Calculated properties

Formula  Symmetry  System  Theory  Remark  Result
ScAlN2  P4/mmm  -1.2% biaxial strain in the (100) plane  HSE06  -  calculated band gap 1.72 eV
monoclinic PdAu4Cu3Sn4  C2/m, #12  at 6 GPa  PBEsol  -  volume 17.3 Å³/atom
In6TeSe3S2  -  two-dimensional structure  HSE06@PBE  doubtful  ionization energy 6.57 eV
tetragonal In2FeF4  I4/mmm, #139  -  HSE06  -  largest spin moment on one atom 3.521 μB
PbCdO2  P4/nmm  on the lattice of PbGeO2  rev-vdW-DF2  -  mean distance to the nearest neighbour 2.216 Å; mean distance from the Cd site to its 4 nearest neighbours 2.191 Å
Pb2HfSnO6  Pmm2  -  PW91  doubtful: it includes the strain energy of another functional's geometry  formation energy -1.97 eV/atom
rhombohedral B5P3As2  R3m, #160  +3% biaxial strain in the (0001) plane  SCAN  -  mean electron effective mass 0.34 m_e
ZnPbO2  P4mm  -2% uniaxial strain along [100]  rev-vdW-DF2  -  volume 16.4 Å³/atom